Simulation summary

Task: estimate the PBEsol result for a (11-20) surface slab of Ca₂LaAg₂Ge₂ (about 11 Å thick, orientation given in the ordered crystal's axes, with gold in place of the outermost silver).
Answer: DOS near EF (about ±0.2 eV) 0.506 states/eV per atom

Q: What does PBEsol give for the (10-10) surface of ZrAgAl (space group P-62m) (5.9 Å film)?
A: The DOS near EF (about ±0.2 eV) is 1.230 states/eV per atom.

Q: What does r2SCAN give for the InGa₄Al (110) surface (space group C2/m, No. 12) (film thickness 11.8 Å) (remark: doubtful)?
A: The DOS near EF (about ±0.2 eV) is 0.344 states/eV per atom.

Task: estimate the r2SCAN+rVV10 result for TiNi₅Cu₂ (space group I4/mmm, No. 139).
Answer: DOS near EF (about ±0.2 eV) 0.678 states/eV per atom

Task: estimate the HSE06 result for the SrAu₂Sn₂ (010) surface (space group P2₁/m, No. 11) (film thickness 4.6 Å).
Answer: DOS near EF (about ±0.2 eV) 0.360 states/eV per atom

Q: What does HSE06 give for the AuSn₅P₄ (100) surface (space group I4/mmm, No. 139) (film thickness 7.8 Å) (remark: doubtful)?
A: The DOS near EF (about ±0.2 eV) is 0.308 states/eV per atom.

Q: What does r2SCAN give for the Nb₂Ir₂In (100) surface (space group P4/mbm, No. 127) (film thickness 11.5 Å)?
A: The DOS near EF (about ±0.2 eV) is 0.728 states/eV per atom.

Q: What does LDA give for a nanosheet of NbMo₃S₄Se₄ (space group Cm, No. 8) (2-layer)?
A: The DOS near EF (about ±0.2 eV) is 0.347 states/eV per atom.

Q: What does r2SCAN give for the (001) surface of Pt3Ag2 (space group I4/mmm) (10.1 Å film)?
A: The DOS near EF (about ±0.2 eV) is 1.136 states/eV per atom.

Q: What does PBEsol give for HgTl (space group Pm-3m, No. 221)?
A: The DOS near EF (about ±0.2 eV) is 0.490 states/eV per atom and the average band velocity magnitude at EF is 11.75 10⁵ m/s.

Task: estimate the r2SCAN result for a (110) surface slab of Y₂ZnIn (thickness of about 10 Å, with substitution of the outermost In by Sn).
Answer: DOS near EF (about ±0.2 eV) 0.511 states/eV per atom

Task: estimate the PBEsol result for the ScRhSi₃ (100) surface (space group Cmmm, No. 65) (film thickness 5.9 Å).
Answer: DOS near EF (about ±0.2 eV) 0.690 states/eV per atom

Q: What does HSE06 give for the Ti₄C₂AsP (11-20) surface (space group P-6m2, No. 187) (film thickness 4.7 Å) (remark: doubtful)?
A: The DOS near EF (about ±0.2 eV) is 0.223 states/eV per atom.

Q: What does r2SCAN+SOC give for Ca₃Au₂AgIn₃ (space group P-62m, No. 189) (remark: doubtful)?
A: The DOS near EF (about ±0.2 eV) is 0.462 states/eV per atom.

Task: estimate the LDA result for Hf2Ni3CuAl2 (space group P3m1).
Answer: DOS near EF (about ±0.2 eV) 0.486 states/eV per atom

Task: estimate the BEEF-vdW result for the (11-20) surface of Ta2RuCoSi2 (space group R-3m) (3.9 Å film).
Answer: DOS near EF (about ±0.2 eV) 1.065 states/eV per atom

Q: What does HSE06 give for YCuSi (space group P63/mmc)?
A: The DOS near EF (about ±0.2 eV) is 0.322 states/eV per atom.

Task: estimate the PBEsol result for the (10-10) surface of Mg3Y3Pt2Al (space group P-62m) (6.4 Å film) (remark: doubtful).
Answer: DOS near EF (about ±0.2 eV) 0.744 states/eV per atom

Task: estimate the PBEsol result for the Mg₄PtSi₂ (11-20) surface (space group R-3m, No. 166) (film thickness 4.4 Å).
Answer: DOS near EF (about ±0.2 eV) 0.476 states/eV per atom

Q: What does rev-vdW-DF2 give for the (010) surface of Ba2CaIn2Sb4 (space group C2/m) (7.7 Å film) (remark: doubtful)?
A: The DOS near EF (about ±0.2 eV) is 0.321 states/eV per atom.

Task: estimate the SOGGA result for Co₂Pd₃Ni₂ (space group R3m, No. 160).
Answer: DOS near EF (about ±0.2 eV) 1.228 states/eV per atom, spin polarization near the Fermi level -70.54 % and largest single-site spin moment (m_max) 1.939 μB

Q: What does vdW-DF3-opt1 give for the Zr₂Ti₂C₃N (11-20) surface (space group R-3m, No. 166) (film thickness 7.9 Å)?
A: The DOS near EF (about ±0.2 eV) is 0.305 states/eV per atom.

Task: estimate the PBEsol result for the SrRuSn₃ (100) surface (space group I4mm, No. 107) (film thickness 4.8 Å).
Answer: DOS near EF (about ±0.2 eV) 0.864 states/eV per atom

Task: estimate the vdW-DF result for the LaScRhSi₂ (100) surface (space group I-4m2, No. 119) (film thickness 4.2 Å) (remark: doubtful).
Answer: DOS near EF (about ±0.2 eV) 0.748 states/eV per atom